Calculated properties

At the r2SCAN+rVV10 level, SrLa2Y5NiBi6S2 (R3m) shows a ΔHf of -1.37 eV/atom. At the r2SCAN+rVV10 level, Sn(SeO4)2 (P-3) shows a K0 of 38 GPa. According to r2SCAN, Pt3Ga2Si4 (Imm2, no. 44) has a shear modulus of 32 GPa and an E-modulus of 91 GPa. At the r2SCAN+rVV10 level, Cs2Cd3TeS3 (Pna2_1, no. 33) shows a volume of 31.3 Å3/atom. According to r2SCAN+rVV10, Mg4In3Al5S16 (P-1, no. 2) has a calculated band gap Eg of 2.63 eV. At the r2SCAN level, La2CuGa3 (P-6m2, no. 187) shows a mean formation energy of a set of vacancies of 1.77 eV. At the r2SCAN level, a FeSiP6(100) slab (C2/m, no. 12) (treated as non-magnetic) shows a surface energy γ of 1.01 J/m2. According to HSE06, Cd2SiSeF6 (I-42d, no. 122) has a calculated band gap Eg of 3.96 eV. According to r2SCAN, a NiCuZn2(110) slab (Fm-3m, no. 225) has an energy of adsorption of CH3 (r²SCAN meta-GGA) of 0.82 eV. At the r2SCAN level, Li2Ge3Te2O13 (P-3, no. 147) shows a net magnetization of 0.00 μB per atom. At the HSE06 level, HfAl4C4 (R-3m) shows a calculated direct band gap of 1.47 eV and a calculated band gap including spin-orbit coupling of 0.73 eV. According to r2SCAN, the (010) surface of BaSrSiO4 (Pnma) has a surface energy γ of 0.88 J/m2. At the HSEsol level, Sr7HgSc16Se32 (C2/m) shows a density of 4.59 g/cm^3 and an energy above the lowest-energy combination of other phases of 47 meV atom⁻¹. At the HSE06, as a correction to r2SCAN+rVV10 level, a GaTi2VO8(001) slab (Pmma, no. 51) shows a HSE06 ionization potential of 8.21 eV and an EA (HSE06, most stable surface) of 5.35 eV. According to r2SCAN+U, CuMgTi2O6 (P-1, no. 2) has a K0 of 159 GPa. According to r2SCAN, Zr5CuZn3 (I4mm, no. 107) has a K0 of 113 GPa. According to the study of adsorption in BEEF-vdW (on RPBE's structures), a Pd3Se2(10-11) slab (R32, no. 155) (slab: large) has a BEEF-vdW error estimate for E_ads(C) of 0.25 eV, a σ(E_ads) of CH3 from the BEEF-vdW ensemble of 0.19 eV and a BEEF-vdW error estimate for the adsorption energy of C relative to that of CH3 of 0.22 eV. At the r2SCAN level, a Ta4GaPb2(001) slab (I4/mmm, no. 139) (remark: on (001), next to Ta) shows a r2SCAN H2(g) dissociative chemisorption barrier of 1.26 eV, a H2 dissociation TS energy (r2SCAN) of 1.26 eV and a dissociative chemisorption energy of H2 with fragments on neighbouring sites at the r²SCAN level of 0.81 eV. At the an optimally tuned hybrid (PBE-based, with a spin-orbit correction) level, cristobalite-type BAsO4 (I-4, no. 82) shows a calculated Eg,dir − Eg,fund (OT hybrid functional) of 0.41 eV. According to r2SCAN+rVV10, wurtzite AlAs (P63mc) has a K0 of 77 GPa. Experiment gives AlAs (zincblende, F-43m) a bulk modulus of 77 GPa. According to the study of adsorption in HSE06+D4 (starting from r2SCAN's structures), an orthorhombic Ag2CrO4(010) slab (slab: large) has an adsorption energy E_ads of OH calculated using HSE06 with the D4 dispersion correction of 1.77 eV. At the r2SCAN+rVV10 level, Cs2SnTe3 (Cmce) shows a net magnetization of 0.00 μB per atom. At the HSE06+D3 level, Hg2SO3F4 (P21/c) shows a calculated direct band gap of 3.18 eV, a calculated band gap including spin-orbit coupling of 3.14 eV, a density of 6.32 g/cm^3 and an energy above the lowest-energy combination of other phases of 23 meV atom⁻¹. According to LDA, IrPd11Au4Sn13Sb3 (P3m1) has a shear modulus of 33 GPa and an E-modulus of 91 GPa. According to r2SCAN+rVV10, MgNiO3 (P-31c) has a ΔHf of -1.79 eV/atom. At the r2SCAN level, BaO (F-43m, no. 216) shows an energy above the lowest-energy combination of other phases of 95 meV atom⁻¹. According to r2SCAN, a TaNb2C2(01-15) slab (R-3m, no. 166) has a non-dissociative H2O adsorption energy with the r2SCAN functional of -0.77 eV. According to r2SCAN+rVV10, RaSrSi2N4 (P21/c) has a shear modulus of 27 GPa and an E-modulus of 74 GPa. At the r2SCAN level, NaAlS2 (I-42d, no. 122) shows a STH binding energy of 0.45 eV and an ε_STH − ε_VBM of 1.65 eV. According to r2SCAN+U, Mn3In3TiSbO12 (R3, no. 146) has a volume of 11.9 Å3/atom. According to r2SCAN, Ta4Mo3S14 (R3) has a net magnetization of 0.00 μB per atom. According to r2SCAN+rVV10, Ba3Sc4O9 (R-3m, no. 166) has a shear modulus of 70 GPa and an E-modulus of 179 GPa.